[PBE] Zn2Cd3MgO6 in Cm: CBM effective mass = 0.11 mₑ
[PBE] Co8BaP4 in I4/m: cell length a = 9.793 Å, c lattice constant = 3.608 Å